{"compound": "Na4Mg4Sb3P", "space_group": "Cm", "method": "BLYP", "remark": "doubtful: it includes the strain energy of another functional's geometry", "energy of mixing from NaMgP and NaMgSb in the P63mc structure [meV/atom]": 21.70}